| Crystal | Space group | Case | Functional | Remark | ⁷³Ge A-tensor principal component with the smallest absolute value [MHz] | Intermediate-magnitude principal value of the ⁷³Ge hyperfine tensor [MHz] | ⁷³Ge A-tensor eigenvalue of largest magnitude [MHz] |
|---|---|---|---|---|---|---|---|
| α-quartz GeO2 | P3121 | Si on Ge's site next to Y on Ge's site, charge 0, spin 1/2, about C1 symmetry, nucleus: Ge with 4 O at 1.73 to 1.80 Å, 1.8 Å from the atom with the most spin | HSE06 | a lower, rearranged state exists; the isotropic part lacks core polarization | 19.7 | 19.9 | 21.1 |
| β-Si3N4 | P63/m | B on Si's site next to Ge on Si's site, charge 0, spin 1/2, about Cs symmetry, nucleus: Ge with 4 N at 1.81 to 1.89 Å, part of the defect, 1.89 Å from the atom with the most spin | HSE06 | the isotropic part lacks core polarization | 14.1 | 14.3 | 16.0 |
| diamond-cubic Ge | Fd-3m | W on Ge's site, at the measured lattice, charge -1, spin 1/2, about D2d symmetry, nucleus: Ge with 4 Ge at 2.45 Å, 8.01 Å from the atom with the most spin, mean of 4 alike | HSE06 | the isotropic part lacks core polarization | -0.65 | -0.67 | -0.87 |
| α-alumina | R-3c | Ca(Al)-Ge(Al), charge +2, spin 1, about C1 symmetry, nucleus: Ge with 6 O at 1.87 to 1.93 Å, part of the defect, 5.3 Å from the atom with the most spin | HSE06 | the isotropic part lacks core polarization | 0.09 | 0.12 | 0.15 |
| 2H-aluminum nitride | - | Ge(Al)-Y(Al), charge 0, spin 1/2, about C1 symmetry, nucleus: Ge with 4 N at 1.91 to 1.96 Å, part of the defect and with the most spin | HSE06 | this charge is never the stable one; the isotropic part lacks core polarization | -250 | -250 | -282 |
| zinc-blende SiGe | - | Pd(Si) defect, an ordered alloy, charge -1, spin 1/2, about C1 symmetry, nucleus: Ge with 4 Si at 2.40 to 2.41 Å, 6.13 Å from the atom with the most spin | HSE06 | not the lowest state that a search found; the ground state is unsure; sensitive to the k-mesh; rough, as it's sensitive to the k-mesh; the isotropic part lacks core polarization | -11.1 | -11.4 | -16.3 |